Computed values

DFT (r2SCAN) gives a Ga atom (bonded to 4 O and 1 H; to 4 O without the defect; 1.92 Å from the defect) at interstitial H (charge -1; as H on metal; nearest metals Zn at 1.7 Å, Ga at 1.9 Å, Zn at 2.1 Å, Ga at 2.4 Å and Zn at 2.9 Å) in a-InGaZnO (In:Ga:Zn = 1:3:6) (remark: not checked against measurements; a learned potential made the glass; usually not the lowest form at this charge; without the cell's charged background, about 0.2 eV higher per unit of positive charge; with the core hole its sign may differ) an initial-state Ga 1s core-level binding energy shift relative to the Ga average in the defect-free film of 0.40 eV and an initial-state contribution to the Ga 1s binding energy shift, referenced to the same atom with no defect present of -0.14 eV.
DFT (r2SCAN) gives a Ga atom (bonded to 6 O; 3.78 Å from the defect) at interstitial H (charge -1; as H on metal; nearest metals Zn at 1.6 Å, Zn at 1.8 Å, Zn at 2.9 Å, In at 3.3 Å and Ga at 3.5 Å) in a-InGaZnO (In:Ga:Zn = 1:2:1) (remark: not checked against measurements; a learned potential made the glass; usually not the lowest form at this charge; includes a lasting rearrangement of the glass; without the cell's charged background, about 0.2 eV higher per unit of positive charge; with the core hole its sign may differ) an initial-state Ga 1s core-level binding energy shift relative to the Ga average in the defect-free film of -0.30 eV and an initial-state contribution to the Ga 1s binding energy shift, referenced to the same atom with no defect present of 0.22 eV.
DFT (r2SCAN) gives a Ga atom (bonded to 4 O; 3.18 Å from the defect) at two interstitial H from a split H2 (charge 0; as one H on metal and a hydroxyl; the metals nearest to either H are Zn at 1.6 Å, Zn at 2.5 Å, In at 2.6 Å, In at 2.6 Å and In at 2.8 Å) in a-InGaZnO (In:Ga:Zn = 1:1:2) (remark: not checked against measurements; a learned potential made the glass; with the core hole its sign may differ) an initial-state Ga 1s core-level binding energy shift relative to the Ga average in the defect-free film of -0.31 eV and an initial-state contribution to the Ga 1s binding energy shift, referenced to the same atom with no defect present of 0.12 eV.
DFT (r2SCAN) gives a Ga atom (bonded to 5 O; 3.94 Å from the defect) at an O vacancy holding one H (charge -1; as H on metal; the missing O was bonded to 2 Ga and 1 Zn; nearest metals Zn at 1.6 Å, Ga at 1.7 Å, Ga at 1.9 Å, Ga at 3.2 Å and Ga at 3.2 Å) in a-InGaZnO (In:Ga:Zn = 1:4:1) (remark: not checked against measurements; a learned potential made the glass; metals trap two of the electrons, and in HSE06 such forms are almost never as stable as charge +1; without the cell's charged background, about 0.2 eV higher per unit of positive charge; with the core hole its sign may differ) an initial-state Ga 1s core-level binding energy shift relative to the Ga average in the defect-free film of -0.66 eV and an initial-state contribution to the Ga 1s binding energy shift, referenced to the same atom with no defect present of 0.03 eV.
DFT (r2SCAN) gives a Ga atom (neighbours O at 1.83, 1.83, 1.83 and 1.89 Å; nearest metal Zn at 2.73 Å; 3.57 Å from the defect) at interstitial H (charge +1; as a hydroxyl; nearest metals Ga at 2.2 Å, Ga at 2.4 Å, Ga at 2.6 Å, Ga at 3.1 Å and Zn at 3.3 Å) in amorphous gallium-zinc oxide (2:1 Ga:Zn) (remark: not checked against measurements; a learned potential made the glass; without the cell's charged background, about 0.2 eV higher per unit of positive charge; with the core hole its sign may differ) an initial-state Ga 1s core-level binding energy shift relative to the Ga average in the defect-free film of -0.18 eV and an initial-state contribution to the Ga 1s binding energy shift, referenced to the same atom with no defect present of -0.40 eV.
DFT (r2SCAN) predicts that a Ga atom (bonded to 4 O; 3.48 Å from the defect) at interstitial H (charge -1; as H on metal; nearest metals In at 1.8 Å, In at 2.3 Å, Ga at 2.4 Å, Ga at 2.7 Å and Ga at 3.1 Å) in amorphous In-Ga-Zn oxide (In:Ga:Zn = 1:3:2) (remark: not checked against measurements; a learned potential made the glass; usually not the lowest form at this charge; includes a lasting rearrangement of the glass; without the cell's charged background, about 0.2 eV higher per unit of positive charge; with the core hole its sign may differ) has an initial-state Ga 1s core-level binding energy shift relative to the Ga average in the defect-free film of -0.23 eV and an initial-state contribution to the Ga 1s binding energy shift, referenced to the same atom with no defect present of -0.12 eV.
DFT (r2SCAN) gives a Ga atom (bonded to 5 O; 3.51 Å from the defect) at interstitial H (charge -1; as a hydroxyl; nearest metals Ga at 2.3 Å, Ga at 2.6 Å, In at 2.7 Å, Ga at 2.8 Å and Ga at 3.1 Å) in amorphous In-Ga oxide (In:Ga = 1:5) (remark: not checked against measurements; a learned potential made the glass; metals trap two of the electrons, and in HSE06 such forms are almost never as stable as charge +1; without the cell's charged background, about 0.2 eV higher per unit of positive charge; with the core hole its sign may differ) an initial-state Ga 1s core-level binding energy shift relative to the Ga average in the defect-free film of 0.02 eV and an initial-state contribution to the Ga 1s binding energy shift, referenced to the same atom with no defect present of -0.03 eV.
DFT (r2SCAN) predicts that a Ga atom (bonded to 4 O; 2.71 Å from the defect) at interstitial H (charge -1; as a hydroxyl; nearest metals In at 2.5 Å, In at 2.6 Å, In at 2.6 Å, Ga at 2.7 Å and Zn at 3.0 Å) in amorphous In-Ga-Zn oxide (In:Ga:Zn = 5:1:3) (remark: not checked against measurements; a learned potential made the glass; it may ionize in a larger cell; metals trap two of the electrons, and in HSE06 such forms are almost never as stable as charge +1; without the cell's charged background, about 0.2 eV higher per unit of positive charge; with the core hole its sign may differ) has an initial-state Ga 1s core-level binding energy shift relative to the Ga average in the defect-free film of 0.01 eV and an initial-state contribution to the Ga 1s binding energy shift, referenced to the same atom with no defect present of -0.10 eV.